Simulation summary

Compound  System  Functional  Remark  Result
amorphous InGaZnO4 (a-InGaZnO4)  Ga atom (bonded to 4 O; 3.42 Å from the defect) at an O vacancy holding two H (charge 0; as two H on metals; the missing O was bonded to 2 In, 1 Ga and 1 Zn; nearest metals In at 2.1 Å, Zn at 2.2 Å, Ga at 2.3 Å, In at 2.6 Å and Zn at 3.0 Å)  LAK on r2SCAN geometries  such values missed their lab check; a learned potential made the glass  quadrupole coupling C_Q of ⁷¹Ga 26.3 MHz
amorphous indium gallium zinc oxide with an atomic ratio of In:Ga:Zn = 2:1:1  Ga atom (bonded to 4 O; 2.81 Å from the defect) at interstitial H (charge +1; as a hydroxyl; nearest metals Ga at 2.3 Å, In at 2.4 Å, Ga at 2.5 Å, Ga at 2.8 Å and In at 3.0 Å)  LAK on r2SCAN geometries  such values missed their lab check; a learned potential made the glass  quadrupole coupling C_Q of ⁷¹Ga 20.1 MHz
amorphous indium gallium zinc oxide with an atomic ratio of In:Ga:Zn = 3:1:2  Ga atom (bonded to 4 O at 1.82 to 1.88 Å), quenched sample no. 7, free of defects  HSE06 on r2SCAN geometries  such values missed their lab check; a learned potential made the glass; the sign means little, as η is near 1  quadrupole coupling C_Q of ⁷¹Ga -13.2 MHz
amorphous In-Ga mixed oxide with a molar In-to-Ga ratio of 1:5  Ga atom (bonded to 5 O at 1.81 to 2.09 Å), quenched sample no. 2, free of defects  HSE06 on r2SCAN geometries  such values missed their lab check; a learned potential made the glass  quadrupole coupling C_Q of ⁷¹Ga -26.2 MHz
amorphous Ga2O3  Ga atom (with a share of the trapped electrons; neighbours O at 1.88, 1.91 and 1.95 Å; nearest metal Ga at 2.51 Å; 3.58 Å from the defect) at interstitial H (charge -1; as a hydroxyl; nearest metals Ga at 2.4 Å, Ga at 2.6 Å, Ga at 2.7 Å, Ga at 2.8 Å and Ga at 2.9 Å)  LAK on r2SCAN geometries  such values missed their lab check; a learned potential made the glass; metals trap two of the electrons, and in HSE06 such forms are almost never as stable as charge +1; includes a lasting rearrangement of the glass; the sign means little, as η is near 1  quadrupole coupling C_Q of ⁷¹Ga -26.1 MHz; field-gradient asymmetry η 0.96
amorphous Ga-Zn mixed oxide with a molar Ga-to-Zn ratio of 5:1  Ga atom (bonded to 4 O; 2.97 Å from the defect) at an O vacancy (charge +2; the missing O was bonded to 2 Ga and 1 Zn; nearest metals Ga at 2.0 Å, Zn at 2.4 Å, Ga at 2.9 Å, Ga at 3.0 Å and Ga at 3.1 Å)  HSE06 on r2SCAN geometries  such values missed their lab check; a learned potential made the glass; includes a lasting rearrangement of the glass  quadrupole coupling C_Q of ⁷¹Ga -18.7 MHz
amorphous Ga-Zn mixed oxide with a molar Ga-to-Zn ratio of 1:1  Ga atom (bonded to 5 O; 3.73 Å from the defect) at an O vacancy (charge 0; the missing O was bonded to 1 Ga and 3 Zn; nearest metals Ga at 1.6 Å, Zn at 1.8 Å, Zn at 2.5 Å, Zn at 2.7 Å and Ga at 3.6 Å)  LAK on r2SCAN geometries  such values missed their lab check; a learned potential made the glass  quadrupole coupling C_Q of ⁷¹Ga 13.7 MHz
amorphous indium gallium zinc oxide with an atomic ratio of In:Ga:Zn = 1:3:2  Ga atom (bonded to 4 O at 1.87 Å), quenched sample no. 7, free of defects  HSE06 on r2SCAN geometries  such values missed their lab check; a learned potential made the glass  quadrupole coupling C_Q of ⁷¹Ga 35.6 MHz
amorphous indium gallium zinc oxide with an atomic ratio of In:Ga:Zn = 2:2:1  Ga atom (bonded to 4 O at 1.87 to 1.90 Å), quenched sample no. 2, free of defects  r2SCAN with semicore states  such values missed their lab check; a learned potential made the glass  quadrupole coupling C_Q of ⁷¹Ga -18.6 MHz
amorphous Ga-Zn oxide (Ga:Zn = 2:1)  Ga atom (bonded to 4 O at 1.81 to 1.91 Å), defect-free, quenched sample 1  LAK on r2SCAN geometries  such values missed their lab check; a learned potential made the glass  quadrupole coupling C_Q of ⁷¹Ga -19.1 MHz
amorphous indium gallium zinc oxide with an atomic ratio of In:Ga:Zn = 1:1:4  Ga atom (bonded to 4 O at 1.80 to 1.87 Å), quenched sample no. 3, free of defects  LAK on r2SCAN geometries  such values missed their lab check; a learned potential made the glass  quadrupole coupling C_Q of ⁷¹Ga -17.3 MHz